{"compound": "Ca4AlSn3", "space_group": "I4/mcm", "method": "DFT (r2SCAN)", "cell parameter a [Å]": 12.17, "c-axis length [Å]": 5.980, "volumetric mass density [g/cm3]": 4.075, "average nearest-neighbor distance [Å]": 3.070, "shortest interatomic distance [Å]": 2.930}
{"compound": "CoAsO4", "space_group": "Imma, orthorhombic", "method": "DFT (r2SCAN)", "cell parameter a [Å]": 5.624, "lattice constant b [Å]": 5.632, "c-axis length [Å]": 7.887}